{"compound": "silicon yttrium boron oxynitride glass (Y/(Si+Y+B) = 0.4, B/(Si+Y+B) = 0.08, N/(N+O) = 0.51)", "method": "DFT (r2SCAN)", "remark": "a learned potential made the glass", "static dielectric constant": 12.895}
{"compound": "Al0.86Y0.14O1.5 glass", "method": "DFT (r2SCAN)", "remark": "a learned potential made the glass", "static dielectric constant": 9.134}
{"compound": "amorphous Al73Si27 oxynitride with 47% N", "method": "DFT (r2SCAN)", "remark": "a learned potential made the glass", "static dielectric constant": 9.807}
{"compound": "Si0.58P0.24Al0.18O2.03 glass", "method": "DFT (r2SCAN)", "remark": "a learned potential made the glass", "static dielectric constant": 4.197}
{"compound": "amorphous Hf59Si23Ta11La7 oxide", "method": "DFT (r2SCAN)", "remark": "a learned potential made the glass", "static dielectric constant": 14.377}
{"compound": "Al0.7B0.3O1.5 glass", "method": "DFT (r2SCAN)", "remark": "a learned potential made the glass", "static dielectric constant": 6.734}
{"compound": "amorphous Ge26In8Te35Se31", "method": "DFT (r2SCAN)", "remark": "a learned potential made the glass", "static dielectric constant": 17.078}
{"compound": "amorphous Ge7Se86S7", "method": "DFT (r2SCAN)", "remark": "a learned potential made the glass", "static dielectric constant": 8.184}